Simulation summary

GFN1-xTB (tight binding) run on NbS2 (R-3m), -1.5% biaxial strain in the (0001) plane finished: atomic volume = 15.6 Å^3/atom
HSE12s run on Ba2SrMg (P4/mmm) finished: electronic density of states near the Fermi level (within about 0.2 eV) = 1.183 states/eV per atom, average vF = 2.022 10⁵ m/s
r2SCAN run on lanthanum silver cadmium antimonide (LaAgCdSb2) (P3m1), at 3 GPa (remark: without LO-TO splitting) finished: highest phonon wavenumber at q = 0 (without LO–TO splitting) = 154 cm⁻¹
PET-OMat-S+D3(BJ) (machine-learned potential) run on barium strontium vanadium oxide (Ba2SrV2O8) (R-3m) finished: lowest zone-center optical phonon frequency (negative if imaginary) = -35.41 cm⁻¹
r2SCAN+rVV10 run on strontium manganese oxide (Sr2MnO3) (Immm) finished: net spin moment = 0.58 Bohr magnetons per atom
r2SCAN+SOC run on intermetallic LuCuAl (P63/mmc) finished: electronic density of states near the Fermi level (within about 0.2 eV) = 0.494 states/eV per atom
PET-OMat-S (machine-learned potential) run on intermetallic Ni2AuIn (P4/mmm) finished: ΔEf = -0.11 eV atom⁻¹
HISS run on K4Na2PSb (P-6m2) finished: C13 = 7.74 GPa, C33 = 30.67 GPa, C44 = 9.45 GPa, Voigt-Reuss-Hill Poisson ratio ν_VRH = 0.241, polycrystalline longitudinal sound velocity = 3.819 km/s, polycrystalline transverse sound velocity = 2.232 km/s
vdW-DF-cx run on NbNi2 (Immm), +2.4% biaxial strain in the (001) plane finished: atomic volume = 13.0 Å^3/atom
r2SCAN+rVV10 run on ScIrCoIn (I-4m2) finished: electronic density of states near the Fermi level (within about 0.4 eV) = 0.402 states/eV per atom
GFN1-xTB (tight binding) run on CGe6Si (P3m1), +0.75% biaxial strain in the (0001) plane finished: electronic density of states near the Fermi level (within about 0.2 eV) = 0.135 states/eV per atom, total energy per atom referenced to zero strain = 1.374 meV/atom, ⟨σ∥⟩ (tension positive) = 1.299 GPa
r2SCAN+SOC run on CsTlTiCl5Br (Imm2) finished: atomic volume = 29.6 Å^3/atom
GW (G0W0 from HSE06) run on rubidium potassium cadmium sulfide (RbKCdS2) (I-4m2) finished: calculated Eg = 2.61 eV
LDA run on chalcopyrite ZnGeAs2 (I-42d) finished: calculated Eg = 0.00 eV [experiment: band gap = 1.15 eV (chalcopyrite, at Γ)]
HSE06 run on CNTa4 (I-4m2) (remark: doubtful: it includes the strain energy of another functional's geometry) finished: ΔEf = -0.70 eV atom⁻¹
HSE06 run on V2Pt3Zn (P4/mmm), +0.75% uniaxial strain along [001] finished: lowest zone-center optical phonon frequency (negative if imaginary) = 66.47 cm⁻¹
PBEsol run on CaGa2O7Sb2 (R32) (remark: without LO-TO splitting) finished: highest phonon wavenumber at q = 0 (without LO–TO splitting) = 849 cm⁻¹
HSE06 run on B2CSe (I-42d), at 5 GPa finished: calculated Eg = 1.56 eV
r2SCAN+D3(BJ) run on PtSSnTe3 (P3m1), +0.5% uniaxial strain along [11-20] finished: atomic volume = 26.2 Å^3/atom
MACE-MPA-0+D3(BJ) (machine-learned potential) run on AlPSeSi (P3m1) finished: G_Hill = 27.80 GPa, VRH Young's modulus = 69.97 GPa, C11 = 124.2 GPa, C12 = 38.04 GPa, C13 = 18.55 GPa, C33 = 64.67 GPa
PBEsol run on aluminum indium gallium nitride (Al2In3Ga3N8) (P3m1) (remark: without LO-TO splitting) finished: highest phonon wavenumber at q = 0 (without LO–TO splitting) = 789 cm⁻¹
r2SCAN run on BrIOSr2 (Ima2) finished: relative permittivity εr (electronic contribution, averaged over directions) = 3.385, n∞ (orientational average) = 1.840
PET-OMAD-S (machine-learned potential) run on Al2SiTe (I-42d) finished: bulk modulus B0 = 54 GPa
LDA run on lithium barium scandium phosphide (LiBaScP2) (I-4m2) finished: conduction-band effective mass = 0.30 m_e